formula  symmetry  case  method  remark  result
N solute diffusion along the fcc-Ir Σ7 (321)/[-111] symmetric tilt GB  -  -  r2SCAN meta-GGA  this method missed its lab check  activation energy including any defect formation (along [-111]) 1.05 eV; activation energy including any defect formation (along [1-45]) 1.26 eV; activation energy in the easiest direction minus the bulk's -1.21 eV; activation energy in the easiest direction minus the bulk's, plus the segregation energy -2.29 eV
a shorted capacitor of tetragonal (P4mm) PbZr0.5Ti0.5O3 (001) between Rh(001) electrodes  -  17 cation planes thick, ending in (Zr,Ti)O2, ordered alloy, fcc Rh strained to fit the film, abrupt single-domain model  TASK on r²SCAN+rVV10 geometries  the same calculation in HSE06 missed its lab check; the electrode is strained by up to 6.0%  electron barrier (interface that the polarization points away from) 1.74 eV; electron barrier (interface that the polarization points toward) 0.63 eV; hole barrier (interface that the polarization points away from) 1.67 eV; hole barrier (interface that the polarization points toward) 2.79 eV
rocksalt-structured ZnS with substitutional Mg at a cation fraction of 41.7%  -  zero stress, one Zn28Mg20S48 special quasirandom structure (SQS)  r2SCAN meta-GGA  the same calculation in r2SCAN+rVV10 missed its lab check  energy relative to the wurtzite phase 338.0 meV per formula unit
gas-phase ligand exchange Rh(EtCp)(chd) + AlCl3 → Rh(chd)Cl + Al(EtCp)Cl2  -  chd: 1,3-cyclohexadiene  ωB97X-D3(BJ)  -  transition-state entropy at 298 K and 1 bar (relative to the separated reactants, singlet path, step 1 of 2) -187.6 J/(mol K); zero-point contribution to the transition-state enthalpy (relative to the separated reactants, singlet path, step 1 of 2) 0.8 kJ/mol
monoclinic HfO2  P2_1/c  defect pair of tantalum substituting for hafnium and interstitial hydrogen, total magnetic moment 1 μB for q = -1 and 2 μB for q = -2, metastable configuration at q = -1  HISS  the pair isn't bound at some charges; such values missed their lab check  relaxation energy (charge -1, from the geometry of charge -2) 0.97 eV; Huang Rhys factor (charge -1, from the geometry of charge -2) 19; effective phonon energy (charge -1, along the -1/-2 configuration coordinate) 45 meV; relaxation energy (charge -2, from the geometry of charge -1) 0.91 eV; Huang Rhys factor (charge -2, from the geometry of charge -1) 18; effective phonon energy (charge -2, along the -1/-2 configuration coordinate) 42 meV
low quartz SiO2(10-10) with 7.6 vicinal silanols per square nanometre  -  etch step (*O)SiF3 + HF(g) → *OH + SiF4(g) (HF breaking the last Si-O back bond, with a neighbouring group of the surface as the proton's relay; once the site has reacted with 2 HF), simulation cell of 1.31 nm²  RPBE//r²SCAN+rVV10  not checked against measurements; other bonds change too  reaction energy (from the separated reactants to the separated products) -0.45 eV; reaction energy (from the separated reactants to the adsorbed products, before desorption) -0.19 eV
amorphous ternary oxide containing gallium and zinc in a mole ratio of 1 to 2  -  Zn atom (neighbours O at 1.89, 1.92, 2.01 and 2.04 Å; nearest metal Zn at 3.01 Å; 2.33 Å from the defect) at interstitial H (charge +1; as a hydroxyl; nearest metals Zn at 2.3 Å, Zn at 2.4 Å, Ga at 2.5 Å, Zn at 2.5 Å and Zn at 2.5 Å)  HSE06 on r²SCAN geometries  such values missed their lab check; a learned potential made the glass  quadrupole coupling C_Q of ⁶⁷Zn -21.2 MHz; field-gradient asymmetry η 0.53
Si3Ge:Tl (P-4m2, [Tl] = 7.5×10²⁰ cm⁻³, 2.08% of Si sites)  -  ordered alloy, periodic neutral dopants, site beside 2 Si and 2 Ge, undoped r2SCAN lattice, site symmetry mm2, no SOC  LAK on r²SCAN geometries  not checked against measurements; another form is close in energy, and other methods may prefer it; the band is ill-defined at some k-points  spectral weight kept by the unfolded band (at the Fermi surface) 63 %; share of the band on Tl (at the Fermi surface) 11 %; share of the band on the replaced atom before doping (at the Fermi surface) 1.4 %
Au atom migration along the coincidence-matched Cu(111)/TiN(111) heterointerface with Ti-terminated TiN  -  near-coincidence 4:3 cell, rotated through 30°, TiN layer under -2.4% and -2.4% in-plane strain  DFT (PBEsol)  the same calculation in r2SCAN missed its lab check; an idealized interface  migration barrier of the pair of substitutional Au and a vacancy on Cu sites (along [-101]) 0.74 eV; migration barrier of the pair of substitutional Au and a vacancy on Cu sites (along [1-21]) 0.74 eV
decomposition of surface-bound N2O to surface-bound N2 and O on Mo(110) with 1.8 coadsorbed CH2CHCHCH2 per nm²  -  in-plane cell area 1.12 nm²  harmonic transition-state theory on rev-vdW-DF2  this method missed its lab check on clean surfaces' barriers; the layer has a lower arrangement that the search missed; the layer rearranges into a higher form than its reference, and a lower one may exist; no saddle, as the path falls straight to the products  log10 of the backward rate constant in s⁻¹ (300 °C, per site at unit coverages) -16.5; log10 of the reaction probability per collision from the gas (300 °C, if the layer doesn't block it) 0.0
an extra Li atom in amorphous Ni60Nb40  -  relaxed from the largest voids, mean over sites  r2SCAN meta-GGA  a learned potential made the glass  Bader charge of Li (at rest) 0.80 e; Bader volume of Li (at rest) 2.6 Å³; magnetic moment of Li (at rest) 0 μB; distance from Li to its nearest atom (at rest) 2.20 Å
In-Ga-Zn oxide (amorphous, 5:1:3 metal atomic ratio)  -  O atom (bonded to 4 In and 1 Zn; 3.08 Å from the defect) at an O vacancy holding one H (charge +1; as H on metal; the missing O was bonded to 2 In and 2 Zn; nearest metals In at 1.9 Å, Zn at 2.0 Å, Zn at 2.4 Å, In at 2.6 Å and Ga at 3.5 Å)  r2SCAN meta-GGA  not checked against measurements; a learned potential made the glass; without the cell's charged background, about 0.2 eV higher per unit of positive charge; with the core hole its sign may differ  initial-state O 1s binding-energy shift (relative to its element's mean in the defect-free film) 0.37 eV; initial-state O 1s binding-energy shift (relative to the same atom without the defect) 0.01 eV
hydroxylated monoclinic ZrO2(-111), with 4.5 bridging OH per nm², after adsorbing 3.0 HCl per nm²  -  reaction HCl(g) → HCl(surface, split or whole), 1.33 nm² cell  RPBE//r²SCAN+rVV10  not checked against measurements; a rebuilt layer, which a real surface needn't reach  mean reaction energy (from zero up to this coverage) -1.09 eV; mean reaction energy (from 1.5 per nm² up to this coverage) -0.97 eV
β-Si3N4  P6_3/m  potassium substituting for silicon, charge state -3, off-site K (interstitial–vacancy-like), free-carrier scattering neglected, directionally averaged  PBEsol (partly with r²SCAN force constants) + T-matrix and Boltzmann transport  the same calculation in r2SCAN missed its lab check on dopants that give free carriers; the defect's scattering is probably a little low; this method makes the pure crystal's conductivity far too high; rough, as a distortion around the defect is nearly unstable  lattice thermal conductivity at 300 K (1e17 defects/cm³) 162 W/(m K); lattice thermal conductivity at 300 K (1e18 defects/cm³) 159 W/(m K); lattice thermal conductivity at 300 K (1e19 defects/cm³) 131 W/(m K); lattice thermal conductivity at 300 K (1e20 defects/cm³) 63.3 W/(m K)
shorted MIM structure with iridium-terminated IrAl(001) plates and a (001)-oriented P4mm PbZr0.5Ti0.5O3 insulator  -  17 cation planes thick, ending in (Zr,Ti)O2, ordered alloy, CsCl-type IrAl strained to fit the film, abrupt single-domain model, planes counted from the interface that the polarization points away from  r²SCAN+rVV10  not checked against measurements; the electrode is strained by up to 5.7%  mean cation Bader charge in cation plane 1 2.38 e; mean cation Bader charge in cation plane 2 1.41 e; mean cation Bader charge in cation plane 3 2.46 e; mean cation Bader charge in cation plane 4 1.40 e; mean cation Bader charge in cation plane 5 2.46 e; mean cation Bader charge in cation plane 6 1.40 e
CH3* on Al-terminated D0₂₃ (tI16) ZrAl3(110)  -  -  detailed balance with unit sticking on r²SCAN+rVV10//rev-vdW-DF2  the same calculation in rev-vdW-DF2 missed its lab check on binding energies  log10 of the desorption rate constant in s⁻¹ (200 °C) -5.0; log10 of the desorption rate constant in s⁻¹ (300 °C) -1.5; log10 of the desorption rate constant in s⁻¹ (400 °C) 1.0
bare Ta(110)  -  surface Ta atom (bonded to H and 10 Ta; level with the adsorbate-free surface's top heavy atom; one of 2 alike) beside reacted HF (split into F (on Ta) and H (on Ta)), coverage 0.81 per nm²  r²SCAN on r²SCAN+rVV10 geometries  other products may be lower  Bader charge of Ta (ground state) 0.09 e; Bader charge of Ta (with the core hole, counting its charge) -0.61 e; range of the initial-state Ta 4f7/2 shifts over the like atoms (highest less lowest) 0.14 eV
the gas-phase dissociative ionization e⁻ + TaCl4(NiPr2) → TaCl4⁺ + NiPr2 + 2 e⁻  -  -  ωB97M-V//ωB97X-D3(BJ)  not checked against measurements  thermochemical threshold energy at 0 K 10.45 eV
rutile GeO2  -  aluminum substituting for germanium, M_tot = 1 μ_B at q = 0, M_tot = 0 μ_B at q = -1  HSE06 hybrid DFT  from an extrapolated curve; such values missed their lab check  relaxation energy (charge 0, from the geometry of charge -1) 0.84 eV; Huang Rhys factor (charge 0, from the geometry of charge -1) 18
cleavage of the Ti-O bond in Ti(OH)3-OSi(OH)3 (a model cluster for Ti silicate) by aqueous HCl  -  route starting with metal binding of the new group, in 1 M pre-associated etchant with 3 extra explicit solvent waters  ωB97M-V/SMD//B3LYP-D4  this method missed its lab check; the metal has fewer neighbors than in many solids, so may react far more easily than its film; the metal may hold too few waters; ωB97M-V's barriers on metals are below measured ones; forms with a further bridge, which can be much lower, were left out  gas-phase electronic part of the Gibbs energy barrier at 25 °C 31.2 kJ/mol; continuum solvation part of the Gibbs energy barrier at 25 °C 21.6 kJ/mol; zero-point part of the Gibbs energy barrier at 25 °C -10.0 kJ/mol; thermal enthalpy part of the Gibbs energy barrier at 25 °C -0.1 kJ/mol; entropic (-TΔS) part of the Gibbs energy barrier at 25 °C -1.1 kJ/mol
interstitial boron at the coincidence interface of NiAl(110) and wurtzite AlN(000-1) with N termination  -  most stable site, solute coverage 1 atom per 0.93 nm², 8:11 coincidence cell, 12.4° rotation, AlN strained 3.7% and -2.7%  r2SCAN meta-GGA  an idealized interface, with no sites tried inside the AlN  shortest B-Ni distance from the solute 1.97 Å; shortest B-Al distance from the solute 2.37 Å; Bader charge of the B solute -0.47 e; Voronoi volume of the B solute 9.3 Å³
Co  P6_3/mmc  free-standing (10-10) slab, 2.98 nm thick,, 28 atomic planes, top and bottom Co-terminated and truncated 0.71 Å above the next plane, [0001] transport at 300 K  DFT (PBEsol)  not checked against measurements; a lower magnetic state may have been missed  ballistic conductance per width (Fermi level shifted by -0.2 eV) 40.4 G₀/nm; ballistic conductance per width (Fermi level shifted by -0.1 eV) 41.0 G₀/nm; ballistic conductance per width (Fermi level shifted by +0.1 eV) 43.4 G₀/nm; ballistic conductance per width (Fermi level shifted by +0.2 eV) 44.1 G₀/nm
YAl3N4  Cm  gold substituting for yttrium, ordered phase of the alloy  HSE06 hybrid DFT  -  highest stable charge 2 e; lowest stable charge -2 e
wz-ZnO with a cation-site Be concentration of 8.33%  -  (0001) thin film, in-plane biaxial strain +3%, one Zn44Be4O48 quasirandom supercell, homogeneous ferroelectric switching along the path through the planar h-BN-like configuration  r2SCAN meta-GGA  the same calculation in r2SCAN+rVV10 missed its lab check; real films switch at far lower fields  intrinsic coercive field from the path's steepest slope (forward) 18.2 MV/cm; intrinsic coercive field from the path's steepest slope (backward) 18.0 MV/cm